We ran r²SCAN+rVV10 on Fm-3m Pt(111) on Fm-3m K2Te(111) (remark: this method failed a lab check: work of separation) and found that its ideal work of separation is 1.01 J/m^2. We ran r²SCAN with HSE06 band edges on α-FeSi2 on BeTe(110) (remark: this method failed a lab check: a barrier's change between two contacts on one III–V crystal; this method failed a lab check: a barrier's change between two nitrides or other such compounds on Si or Ge) and found that its barrier height ΦBn is 1.54 eV and its barrier height ΦBp is 0.869 eV. We ran DFT-r2SCAN on VTaC in P3m1 and found that its volume per atom is 12.4 Å3/atom. We ran HSE06 with spin–orbit coupling on the Ga₀.₃₇₅Al₀.₆₂₅N/Ga₀.₂₅Al₀.₇₅N heterojunction, (0001) orientation, at the in-plane lattice constant of GaN and found that its conduction band step from Ga0.375Al0.625N to Ga0.25Al0.75N is 0.173 eV, its theoretical energy gap of Ga0.375Al0.625N is 4.31 eV and its theoretical energy gap of Ga0.25Al0.75N is 4.54 eV. When a KCl(110) (Fm3̄m)/InGaSb₂(100) (P4̄m2) [zincblende (110)] stack, lattice match 4 is calculated with r²SCAN+rVV10 with HSE06 band edges, the valence band step from InGaSb₂ to KCl is -4.34 eV and the conduction band step from InGaSb₂ to KCl is 2.14 eV. We ran r²SCAN+rVV10 on the ZnSe₂(100) (Pa3̄)/BaTiO₃(100) (P4mm) interface and found that its ideal work of separation is 0.481 J/m^2, its shortest distance across the interface is 2.75 Å and its interfacial dipole energy is -0.228 eV. When Fm-3m Ni(110) on Pnma FeB(110) is calculated with r²SCAN+rVV10, the ideal work of separation is 4.95 J/m^2, the shortest distance across the interface is 1.90 Å and the ΔΦ (Ni relative to FeB) is -0.522 eV. We ran r²SCAN+rVV10 on the SrF₂(110) (Fm3̄m)/ZnGa₂O₄(110) (Fd3̄m) interface and found that its ideal work of separation is 0.910 J/m^2, its shortest distance across the interface is 1.99 Å and its interfacial dipole energy is -1.65 eV. We ran r²SCAN+rVV10 with HSE06 band edges on a GaSe(0001) (P6̄m2)/ZnS(111)A (F4̄3m) stack and found that its valence band step from ZnS to GaSe is 1.43 eV and its conduction band step from ZnS to GaSe is -0.198 eV. When a FeMg gate on a-SiO₂ is calculated with r²SCAN with HSE06 band edges (remark: a learned potential made the glass; doubtful), the barrier height ΦBp is 5.85 eV. We ran DFT-r2SCAN on Co₃Fe₄B₂ in P4/mmm and found that its shear elastic modulus is 101 GPa and its modulus of elasticity in tension is 261 GPa. When Hf4Nb2ZnB10 in R-3m is calculated with DFT-r2SCAN, the E_form is -0.90 eV/atom. We ran r²SCAN+rVV10 on the WC(101̄0) (P6̄m2)/Ge(110) (Fd3̄m) interface, lattice match 4 (remark: this method failed a lab check: work of separation) and found that its ideal work of separation is 2.55 J/m^2. We ran r²SCAN+rVV10 on the NaInSe₂(101̄1) (R3̄m)/RbTmS₂(0001) (R3̄m) interface and found that its ideal work of separation is 0.828 J/m^2, its shortest distance across the interface is 2.68 Å and its interfacial dipole energy is 2.52 eV. We ran r²SCAN with HSE06 band edges on an InTa gate on a-HfO₂ (remark: a learned potential made the glass; doubtful) and found that its barrier height ΦBp is 3.82 eV. When 1L-ZrSSe/1L-MoTe₂ is calculated with r²SCAN+rVV10 (remark: unreliable, as it has next to no gap), the interlayer adhesion energy is 15.9 meV Å⁻², the interface spacing is 3.62 Å and the interface dipole potential step is 0.208 eV. We ran r²SCAN+rVV10 on the GeO₂(101̄1) (P3₁21)/SiO₂(101̄1) (P3₂21) interface, lattice match 2 and found that its shortest distance across the interface is 1.60 Å. When Pna21 MgSiN2(010) on Pcca BiGaO3(001) is calculated with r²SCAN+rVV10, the ideal work of separation is 2.32 J/m^2, the shortest distance across the interface is 1.70 Å and the interfacial dipole energy is -0.266 eV. When the SrF₂(110) (Fm3̄m)/InGaAs₂(100) (P4̄m2) [zincblende (110)] interface is calculated with r²SCAN+rVV10, the ideal work of separation is 0.687 J/m^2, the shortest distance across the interface is 2.27 Å and the interfacial dipole energy is -1.93 eV. We ran r²SCAN+rVV10 on the interface between Ni(001) and ZnGa₂O₄(001) (spinel type) and found that its equilibrium interface separation deq is 1.60 Å. When Bi₄Ni₃Sc₆ in P4̄m2 is calculated with r²SCAN+rVV10 (remark: the magnetic order is undecided), the total magnetic moment per atom is 0.10 μB/atom. We ran r²SCAN+rVV10 with HSE06 band edges on Im-3m Fe(110) on Fm-3m MgO(100), fit 2 (remark: this method failed a lab check: a barrier's change between two metals on one substrate) and found that its barrier height ΦBn is 3.25 eV and its barrier height ΦBp is 3.44 eV. Experiment gives Fe on MgO a Schottky barrier for electrons of 3.83 eV (from measured valence offset and MgO gap 7.83 eV, XPS core-level) and a Schottky barrier for holes of 4 eV (insulating MgO film, Fermi level to MgO valence band, XPS core-level). When a Na₂Se(111) (Fm3̄m)/Ba₃As₂O₈(0001) (R3̄m) stack is calculated with r²SCAN+rVV10 with HSE06 band edges, the valence band step from Ba₃As₂O₈ to Na₂Se is 2.83 eV and the conduction band step from Ba₃As₂O₈ to Na₂Se is -0.492 eV. When Pm-3m LaPb3(100) on Fm-3m MgO(100) is calculated with r²SCAN+rVV10 with HSE06 band edges (remark: this method failed a lab check: a barrier's change between two metals on one substrate), the barrier height ΦBn is 2.84 eV and the barrier height ΦBp is 3.85 eV. We ran r²SCAN+rVV10 on the TaS₂(0001) (P6₃/mmc)/TiSb₂(101) (I4/mcm) interface and found that its ideal work of separation is 0.939 J/m^2, its shortest distance across the interface is 2.50 Å and its ΔΦ (TaS₂ relative to TiSb₂) is 1.84 eV. We ran HSE06 with spin–orbit coupling on the Cd₀.₆₂₅Zn₀.₃₇₅Se/Zn₀.₂₅Cd₀.₁₈₇₅Mg₀.₅₆₂₅Se heterojunction, (001) orientation, at the in-plane lattice constant of InP and found that its conduction band step from Cd0.625Zn0.375Se to Zn0.25Cd0.1875Mg0.5625Se is 0.618 eV, its valence band step from Zn0.25Cd0.1875Mg0.5625Se to Cd0.625Zn0.375Se is 0.462 eV, its theoretical energy gap of Cd0.625Zn0.375Se is 1.62 eV and its theoretical energy gap of Zn₀.₂₅Cd₀.₁₈₇₅Mg₀.₅₆₂₅Se is 2.70 eV. When the Mo₃B₂(201) (P4/mbm)/CuAlTe₂(110) (I4̄2d) interface is calculated with r²SCAN+rVV10 (remark: this method failed a lab check: work of separation), the ideal work of separation is 1.74 J/m^2. We ran an estimate of the branch point (r²SCAN+rVV10) on Cd₂₈O₅S₂₃ in P4̄m2 and found that its branch-point energy EBP above the valence-band edge is 1.48 eV. We ran r²SCAN+rVV10 with HSE06 band edges on Fm-3m HfO2(111) on R-3 Ba2BiSbO6(0001) and found that its valence band step from Ba₂BiSbO₆ to HfO₂ is -3.91 eV and its conduction band step from Ba₂BiSbO₆ to HfO₂ is -1.18 eV. We ran r²SCAN+rVV10 with HSE06 band edges on a BAsO₄(100) (I4̄)/BaAl₂Te₄(100) (P4/nbm) stack and found that its valence band step from BaAl₂Te₄ to BAsO₄ is -5.69 eV and its conduction band step from BaAl₂Te₄ to BAsO₄ is -0.957 eV. When the Nb₃Pt(100) (Pm3̄n)/CaO(100) (Fm3̄m) interface is calculated with r²SCAN+rVV10 (remark: this method failed a lab check: work of separation), the ideal work of separation is 1.60 J/m^2. When a TiO₂(100) (P4₂/mnm)/NaH(100) (Fm3̄m) stack is calculated with r²SCAN+rVV10 with HSE06 band edges, the valence band step from NaH to TiO₂ is -2.55 eV and the conduction band step from NaH to TiO₂ is -4.07 eV.